[DFT-r2SCAN] monoclinic MnP₄ (space group Cc): formation energy from the elements = -0.35 eV atom⁻¹
[r2SCANh] monoclinic Sn₁₂MgBa₇O₃₂ (space group Cm): formation energy from the elements = -2.24 eV atom⁻¹
[DFT-r2SCAN] monoclinic SnMn₈Sr₈Na₇H₄₈ (space group Cm): formation energy from the elements = -0.33 eV atom⁻¹
[DFT-r2SCAN] monoclinic CrAl₇Bi₄O₁₈ (space group P2): formation energy from the elements = -2.60 eV atom⁻¹
[DFT-r2SCAN] trigonal Co₅Mn (space group P3̄m1): formation energy from the elements = -0.07 eV atom⁻¹
[DFT-r2SCAN] Mg2Zr5O12 (space group P-1): formation energy from the elements = -3.54 eV atom⁻¹
[DFT-r2SCAN] triclinic WNb₄In₃Bi₈O₂₈ (space group P1): formation energy from the elements = -1.94 eV atom⁻¹
[DFT-r2SCAN] tetragonal Ir₄Tm₅Ge₁₀ (space group P4/mbm): formation energy from the elements = -0.83 eV atom⁻¹
[DFT-r2SCAN] Ta2Ni3Rh3 (space group Pmmm): formation energy from the elements = -0.50 eV atom⁻¹
[DFT-r2SCAN] cubic W₇Ta₂₄Ge (space group Fm3̄m): formation energy from the elements = -0.04 eV atom⁻¹
[DFT-HSE06] cubic HgMg₃S₄ (space group P4̄3m): formation energy from the elements = -1.24 eV atom⁻¹
[r2SCAN+rVV10] orthorhombic TlBF₄ (space group Pnma): formation energy from the elements = -2.84 eV atom⁻¹
[DFT-HSE06] rhombohedral TlSc₂P (space group R3̄m): formation energy from the elements = -1.02 eV atom⁻¹
[DFT-r2SCAN] PdCd (space group P4/mmm): formation energy from the elements = -0.46 eV atom⁻¹
[DFT-r2SCAN] monoclinic Y₄C₅ (space group P2/m), without spin polarization: formation energy from the elements = -0.47 eV atom⁻¹
[DFT-r2SCAN] Ni5Cu6 (space group C2/m): formation energy from the elements = 0.05 eV atom⁻¹
[DFT-PBEsol] hexagonal Ta₂Hf₃Ge₃ (space group P6₃/mcm): formation energy from the elements = -0.67 eV atom⁻¹
[DFT-r2SCAN] ZrVAl (space group Amm2): formation energy from the elements = -0.33 eV atom⁻¹
[DFT-r2SCAN] B2 AlY: formation energy from the elements = -0.44 eV atom⁻¹
[DFT-r2SCAN] Sr3LaV3O10 (space group P4/mmm): formation energy from the elements = -3.12 eV atom⁻¹
[DFT-r2SCAN] orthorhombic Rh₃ZrGe₂ (space group Pmc2₁): formation energy from the elements = -0.73 eV atom⁻¹
[r2SCAN+U] monoclinic WTi₂O₆ (space group P2₁/c): formation energy from the elements = -2.85 eV atom⁻¹
[DFT-r2SCAN] orthorhombic Cu₂PSe₃ (space group Imm2): formation energy from the elements = -0.15 eV atom⁻¹
[r2SCAN+rVV10] tetragonal CoBiC₃O₃ (space group I4₁/amd): formation energy from the elements = -0.60 eV atom⁻¹
[DFT-r2SCAN] orthorhombic Ni₁₁Nd₂LiGe₈ (space group Amm2), without spin polarization: formation energy from the elements = -0.44 eV atom⁻¹
[DFT-r2SCAN] orthorhombic AlZn₃Y₄ (space group Pmmm): formation energy from the elements = -0.40 eV atom⁻¹
[DFT-r2SCAN] cubic Hf₃Sr₂₄SiO₃₂ (space group Pm3̄m): formation energy from the elements = -3.10 eV atom⁻¹
[DFT-HSE06] tetragonal BeCd₄Se₅ (space group I4̄): formation energy from the elements = -0.77 eV atom⁻¹
[r2SCAN+U] triclinic Ta₅Li₇O₁₆ (space group P1), without spin polarization: formation energy from the elements = -2.88 eV atom⁻¹
[DFT-r2SCAN] MgCrO4 (space group Cmcm): formation energy from the elements = -2.29 eV atom⁻¹; vs lab value: MgCrO4 (phase not stated): formation enthalpy = -321.1 kcal/mol (298 K)
[r2SCAN+rVV10] cubic Bi₃Ca₄ (space group I4̄3d): formation energy from the elements = -1.03 eV atom⁻¹
[DFT-r2SCAN] Y2CTe (space group P63/mmc): formation energy from the elements = -1.09 eV atom⁻¹